{"formula": "LaPdAl11", "sg": "C2/m", "xc": "r2SCAN", "field gradient Vzz (La) [×10²¹ V/m²]": -1.84, "field gradient's asymmetry (La)": 0.55, "quadrupole coupling size (La) [MHz]": 9.17, "highest NQR line (La) [MHz]": 1.90}
{"formula": "TaTiAcO6", "sg": "C2", "xc": "r2SCAN", "electron mass (at 5° from c) [m_e]": 3.0, "electron mass (along b) [m_e]": 7.4, "electron mass (at 5° from the normal to the bc plane) [m_e]": 8.8}
{"formula": "NaBaAgH4", "sg": "P3m1", "xc": "r²SCAN shifted to the HSE06 gap", "onset of direct absorption at 1 per μm [eV]": 3.65, "calculated onset above band gap [eV]": 0.37, "onset of direct absorption at 10 per μm [eV]": 3.67, "direct absorption at 589 nm [per μm]": 0.00, "efficiency of an ideal solar cell 0.5 μm thick by direct absorption [%]": 0.6}
{"formula": "CuSm2RbS4", "sg": "Cmcm", "xc": "r2SCAN", "mean Bader basin volume (Rb) [Å³]": 25.9, "mean Bader basin volume (Sm) [Å³]": 17.9, "mean Bader basin volume (Cu) [Å³]": 13.8, "mean Bader basin volume (S) [Å³]": 30.2}